Calculated properties

hexagonal lanthana, lanthanum-site antimony (SbLa), charge -1, spin 1/2, about Cs symmetry, nucleus: La with 7 O at 2.34 to 2.77 Å, 4.03 Å from the atom with the most spin, mean of 2 alike by hybrid DFT (HSE06) (remark: this charge is never the stable one; the isotropic part lacks core polarization) => isotropic hyperfine constant a<sub>iso</sub> of ¹³⁹La 21.5 MHz, ¹³⁹La dipolar hyperfine term A<sub>dip</sub> (A∥ = A<sub>iso</sub> + 2A_dip) 2.98 MHz